formula  symmetry  theory  bulk modulus K [GPa]
NaScCuAgCl6  R3, #146  PBEsol  31